Calculated properties

crystal	space group	system	functional	remark	result
amorphous InGaZnO4 of low density (5.53 g/cm³)	-	O atom (neighbours In at 2.13 Å (which has 5 O), In at 2.17 Å (3 O), In at 2.24 Å (5 O), In at 2.62 Å (6 O); 2.59 Å from the defect) at an O vacancy holding one H (charge 0; as H on metal; the missing O was bonded to 2 In and 1 Zn; nearest metals Zn at 1.9 Å, In at 2.2 Å, In at 2.2 Å, In at 3.2 Å and Zn at 3.2 Å)	LAK on r²SCAN geometries	not checked against measurements; a learned potential made the glass; it may ionize in a larger cell; this form is never the stable one in HSE06	isotropic ¹⁷O hyperfine coupling -49.2 MHz; principal ¹⁷O hyperfine value (smallest in size) -39.7 MHz; principal ¹⁷O hyperfine value (middle in size) -39.8 MHz; principal ¹⁷O hyperfine value (largest in size) -68.1 MHz
Hf substituting for one Ta atom at a depth of 4.0 Å in Al-terminated Al₃Ta(110)	-	-	rev-vdW-DF2	-	height of Hf above the clean surface's top atoms -3.95 Å; displacement of Hf from the lattice site 0.02 Å; distance from Hf to the nearest Al 2.74 Å; Bader charge of Hf 0.47 e; largest displacement of a host atom 0.07 Å
isolated neutral Ga–Ru atom pair	-	unrestricted formalism, lowest electronic state obtained	scalar-relativistic r²SCAN	-	net number of unpaired spins (1.3 Å apart) 1; net number of unpaired spins (1.4 Å apart) 1; net number of unpaired spins (1.5 Å apart) 1; net number of unpaired spins (1.6 Å apart) 1; net number of unpaired spins (2.2 Å apart) 3
In-Ga-Zn oxide (amorphous, 2:1:1 metal atomic ratio)	-	O atom (bonded to 2 In and 1 Zn; 3.81 Å from the defect) at an O vacancy holding one H (charge +1; as H on metal; the missing O was bonded to 2 In and 2 Zn; nearest metals Zn at 1.8 Å, Zn at 2.0 Å, In at 2.3 Å, In at 2.6 Å and Ga at 3.4 Å)	r2SCAN	such values missed their lab check; a learned potential made the glass	quadrupole coupling C_Q of ¹⁷O 2.35 MHz; field-gradient asymmetry η 0.74
Si(001) 2×1 surface without co-adsorbates	-	reaction I* + H* → HI(g) (recombinative desorption) at neighbouring atoms of two dimers in one row (Ge-I and Ge-H), periodic surface cell, 2.36 nm²	rev-vdW-DF2//r²SCAN+rVV10	not checked against measurements; a state with two lone dangling bonds may have a lower, spin-polarized form	reaction energy (to the separated products) 1.67 eV
bulk diffusion of chlorine in bcc tungsten	-	-	r2SCAN	this method missed its lab check	activation energy including any defect formation 3.98 eV
process HF + SiHF₂(SiH₃) → SiHF₃ + SiH₄ in the aqueous phase	-	in pure water, 1 M undissociated molecules, continuum solvation only	DLPNO-CCSD(T)/CBS//B3LYP-D4 plus ωB97M-V/SMD solvation	checked against only a few measurements; the continuum hydrates HF too weakly	Gibbs energy of reaction at 25 °C -155.5 kJ/mol
Ta	#229	Mg solute–vacancy exchange jump into a neighboring Ta site, d = 2.86 Å, Δ(x, y, z) = (0.5, 0.5, 0.5) in fractional coordinates	RPBE	not checked against measurements	energy barrier 0.52 eV